Simulation summary

Compound	Space group	Theory	Result
Hf<sub>2</sub>GeSb<sub>3</sub>	P-4m2, no. 115	r2SCAN	bulk modulus K 100 GPa
C<sub>7</sub>H<sub>5</sub>CuN<sub>6</sub>S	P2<sub>1</sub>/c, no. 14	r2SCAN+rVV10 shifted to the HSE06 gap	refractive index at 589 nm at 43° to the c axis 1.68; b-axis refractive index at 589 nm 2.31; index of refraction at 589 nm along a principal axis tilted 30° from a 2.39